Simulation summary

H-covered (0001) face of 4H-SiC, reaction CH4(g) + H* → CH3* + H2(g) (exchange with a surface group; the two bonds swap partners) at a surface Si atom, lateral cell area of 0.98 nm² by r²SCAN+rVV10 => formed C-Si bond length in the final state (FS) 1.87 Å